According to DFT (r2SCAN), ReTcB₄ (Pmm2) has a net magnetic moment of 0.00 μB per atom.
According to hybrid DFT (HSE06), BeGe₄O₉ (Pm) has a net magnetic moment of 0.00 μB per atom.
At the DFT (r2SCAN) level, Dy₈CP₆ (Fm3̄m) (remark: 4f moments left out) shows a net magnetic moment of 0.07 μB per atom.
At the r2SCAN+rVV10 level, Sm₃Ni₆Sb₅ (P6̄) (remark: 4f moments left out) shows a net magnetic moment of 0.00 μB per atom.
According to DFT (r2SCAN), BeSiO₃ (R3̄c) has a net magnetic moment of 0.00 μB per atom.
At the r2SCAN+rVV10 level, AuGaSe2 (Ibam) shows a net magnetic moment of 0.00 μB per atom.
According to r2SCAN+rVV10, Zn₂AsCl (I4̄2d) has a net magnetic moment of 0.00 μB per atom.
At the r2SCAN+rVV10 level, Cu₂HgSiTe₃S (Cm) shows a net magnetic moment of 0.00 μB per atom.
At the r2SCAN0 level, SrMg₂O₃ (Immm) shows a net magnetic moment of 0.00 μB per atom.
According to DFT (r2SCAN), ZnGa₂N₂ (R3̄m) has a net magnetic moment of 0.00 μB per atom.
At the DFT (r2SCAN) level, La₄Si₂O₇S₃ (I4₁/amd) shows a net magnetic moment of 0.00 μB per atom.
At the DFT (r2SCAN) level, WRuOs (Cmcm) shows a net magnetic moment of 0.00 μB per atom.